First-principles data

| crystal | space group | case | theory | computed band gap [eV] | expt. |
|---|---|---|---|---|---|
| orthorhombic tridymite (silica) | #20 | under biaxial strain of +0.75% in the (001) plane | mBJ | 8.83 | unstrained SiO2 (α-quartz, P3121): band gap 8.9 eV |
| CsTlP2S6 | #44 | under biaxial strain of +2.4% in the (100) plane, other dimensions fixed | PBE | 1.75 | - |
| GaAl2P2Sb | #156 | - | PBE | 0.00 | - |
| Sr2Mn2ZnBi3 | #107 | - | PBE | 0.00 | - |
| Pt6InAs | P4/mmm | on the lattice of Pt6InSb | PBE | 0.00 | - |
| PbCdSeTe | #160 | uniaxially strained by +3% along [11-20] | HSE06 | 0.48 | - |
| ordered Ge0.2Si0.8C | #8 | at 8 GPa | HSE06@PBE | 2.30 | - |
| BaPbSn2O6 | #107 | - | HSE06 | 2.54 | - |
| BaSnZr2O6 | #123 | - | PBE0@PBE | 4.57 | - |
| HfZrSi2O8 | I-4m2 | at 5 GPa | GLLB-SC | 8.46 | - |
| ordered ZnS0.5Se0.5 | #156 | - | r2SCAN | 2.12 | - |
| tetragonal lead titanate | - | under biaxial strain of -2% in the (001) plane | GW (G₀W₀@PBE) | 3.58 | - |